First-principles data

Task: estimate the PBE result for tetragonal LaFePtGe2 (I-4m2).
Answer: DOS near E_F (about ±0.2 eV) 0.924 states/eV per atom, spin polarization near the Fermi level -39.48 % and maximum spin magnetic moment on a single atom 2.203 Bohr magnetons

Task: estimate the MACE-MPA-0 (machine-learned potential) result for trigonal ordered Sn0.25Ge0.75 (P3m1) ([0001] axis strained uniaxially by +0.5%).
Answer: cell volume per atom 26 A^3/atom

Task: estimate the PBE result for orthorhombic ordered Hf1.5Zr0.5N (Amm2) ((100) plane strained biaxially by +0.75%).
Answer: lattice constant a 3.254 Å, b 7.609 Å, c-axis length 7.678 Å, mass per unit volume 11.44 g/cc, mean nearest-neighbour (NN) spacing 2.249 Å and shortest center-to-vertex distance in the N coordination polyhedron 2.233 Å

Task: estimate the r2SCAN+D4 result for cubic CsSe2O6 (Fd-3m).
Answer: calculated band gap 0.0 eV

Q: What does LDA give for CsLiH4SO5 (Cm) (+3% biaxial strain in the (001) plane)?
A: The calculated smallest direct gap is 4.441 eV.

Q: What does HSE06@PBE give for trigonal ordered AlTe0.25Se0.5S0.25 (P3m1)?
A: The calculated band gap is 1.3 eV.

Q: What does PBEsol give for HfTa3Si4 (Pmmn)?
A: The mass per unit volume is 10.95 g/cc, the mean nearest-neighbour (NN) spacing is 2.598 Å, the lattice constant a is 3.598 Å, the b is 7.537 Å, the c-axis length is 9.324 Å and the average distance from the Ta site to its first coordination shell is 2.826 Å.

Task: estimate the HSE06@PBE result for monoclinic K3TaNb2O9 (Cm) ((100) plane strained biaxially by +1%).
Answer: calculated band gap 3.9 eV

Task: estimate the PBE result for Ag6TeSe5 (P3m1) (-4.5% biaxial strain in the (0001) plane, other dimensions held).
Answer: mean nearest-neighbour (NN) spacing 2.533 Å, shortest center-to-vertex distance in the Ag coordination polyhedron 2.550 Å and longest Ag–neighbour distance in the first coordination sphere 2.718 Å

Task: estimate the r2SCAN result for tetragonal LiBPbO4 (I-4).
Answer: static k value 11

Task: estimate the PET-MAD-S 1.6 (machine-learned potential) result for orthorhombic InAl2PAs2 (Imm2).
Answer: cell volume per atom 24 A^3/atom

Task: estimate the PBE result for orthorhombic NbW2 (Fmmm).
Answer: polycrystalline transverse sound velocity 2.677 km/s and θ_D from the mean sound velocity 349.1 K